formula, space group, system, method, change in volume [%]
Cr₃Hf₂N₇Ti₂, "R3m, rhombohedral", at 6 GPa, PBEsol, -2.035
O₉Pb₂SnTi₃, "P4/mmm, tetragonal", at 2 GPa, r2SCAN, -1.012
MnSn₂Zr₆, "P6̄2m, hexagonal", at 4 GPa, r2SCAN, -3.301
IrPt₁₂Rh₂, "I4/m, tetragonal", at 5 GPa, r2SCAN, -1.702
Fe₃InSn₂, "P6/mmm, hexagonal", at 16 GPa, PBEsol, -9.600
MoSe₂, "P6̄m2, hexagonal", at 1 GPa, HSE06+D3, -2.780
AgAu₃In₃Pd₂, "P6̄2m, hexagonal", at 5 GPa, r2SCAN, -3.701
Mg3Hg5S8, R3m, at 2 GPa, HSE06, -3.141
InScPt2Ga2, P-3m1, at 2.5 GPa, r2SCAN, -2.119
In7GaSe5S3, P3m1, at 1.5 GPa, HSE06+D3, -5.554
O₈PSc₂V, "I4̄m2, tetragonal", at 6 GPa, HSE06, -3.377
Li₃S₄Sb, "I4/mmm, tetragonal", at 6 GPa, r2SCAN, -9.316